Y3Mg2Os (Cmmm) by r2SCAN -> G-modulus 32 GPa, Young modulus 80 GPa
Al4Si (I4/m), (231) facet by r2SCAN -> electron work function 4.24 eV
Ag(C5H5N)(SCN) (P212121) by G0W0@r2SCAN -> theoretical G₀W₀ gap 4.71 eV
B3 aluminum antimonide by HSE06 -> formation energy -0.29 eV atom⁻¹ [experimental value: formation enthalpy = -50.4 kJ/mol (298 K)]
Ti3Si4 (Cmcm) by r2SCAN -> crystallographic density Dx 4.15 g/cc, formation energy with respect to competing phases 105 meV atom⁻¹, cohesive energy (E_coh) 5.26 eV atom⁻¹, DOS at the Fermi level 0.48 per eV per atom
Ta5Ge3B (P63/mcm), (10-10) facet by r2SCAN+rVV10 -> specific surface energy 2.28 J/m2
Sb2TeSe2 (R3m) by the study of doping limits (r2SCAN+rVV10, against HSE06's band edges) -> EC − EF at the n-type doping limit 0.21 eV, p-type Fermi-level pinning energy above the valence-band maximum -0.26 eV
In5As3S3 (Pmm2), (110) surface by r2SCAN (remark: on (110), C next to In, H to In and S) -> activation barrier Ea for dissociative adsorption of CH4(g) calculated with the r2SCAN functional 1.541 eV, DFT-r2SCAN reaction barrier for CH4 dissociation from the adsorbed molecular precursor 1.69 eV, r²SCAN transition state energy for dissociative chemisorption of CH4 1.54 eV